According to r2SCAN+rVV10, a surface O atom (bonded to 2 Zr, and to Hf of the adsorbate; 0.3 Å below the adsorbate-free surface's top heavy atom) beside the adsorbed product of the step O-H* + HfCl4 → O-HfCl3* + HCl on OH-terminated m-ZrO$_{2}$(001) (7.5 bridging OH nm⁻²) (coverage 0.93 per nm²) (remark: the product may have lower forms) has a shortest O–Zr bond length of 2.04 angstrom, a longest O-Zr bond distance of 2.15 angstrom and a surface–adsorbate O–Hf bond length of 2.11 angstrom.